First-principles data

* gaseous Cr(CO)4(SMe2)⁻, doublet, anion of: tetracarbonyl(dimethyl sulfide)chromium: ωB97X-D3(BJ) largest C-Cr-S angle 172 degrees